DFT results

| Compound | Case | Theory | Remark | Intensity-weighted mean harmonic frequency [cm-1] |
|---|---|---|---|---|
| alpha-cristobalite SiO2 (101) surface carrying 4.9 × 10¹⁴ single silanols/cm² | band of the antisymmetric C-H stretch of CH3 bonded to Hf (2 modes per cell) at the reacting site after the step O-H* + HfCp2Me2 → O-Hf(C5H5)2Me* + CH4, cell area 1.6 nm² | PBEsol | such values missed their lab check in r2SCAN+rVV10; the product may have lower forms | 3018 |